Simulation summary

Task: estimate the DFT-HSE06 result for the H–N complex (H_i–N_i) in monoclinic hafnium oxide (space group P2_1/c, no. 14) (N↑ − N↓ equivalent to 1 μB at q = +1 and 0 μB at q = 0, higher-lying local minimum at q = +1) (remark: one charge is never the lowest (negative U)).
Answer: ΔQ (+1/0) 4.33 amu^½ Å and largest atomic displacement between the +1 and 0 charge states 0.46 Å

Task: estimate the DFT-HSE06 result for a vacancy of Zr in HfZrO4 (space group Pc) (net spin 0 μB at charge 0 and 1 μB at charge -1) (remark: the same atoms are lower as another defect).
Answer: ΔQ (0/-1) 6.41 amu^½ Å and largest atomic displacement between the 0 and -1 charge states 1.07 Å